## a free-standing (010) film of 6 cation layers cut from polar orthorhombic (Pca21) Hf0.5Zr0.5O2, polar axis c, Hf and Zr in alternate planes, with 2 HCl taken up on each face per 27 Å² cell
r2SCAN+rVV10 results
remark: the same calculation in HSE06 missed its lab check; sensitive to the arrangement of H; the k-mesh can miss a band edge
average bulk-referenced IP of the two surfaces: 8.73 eV

## a free-standing (11-20) film of 6 cation layers cut from α (corundum, R-3c) Ga2O3, indexed on a 5.0 × 5.0 × 13.4 Å cell, bare
r2SCAN+rVV10 results
remark: the same calculation in HSE06 missed its lab check; the k-mesh can miss a band edge
average bulk-referenced IP of the two surfaces: 8.35 eV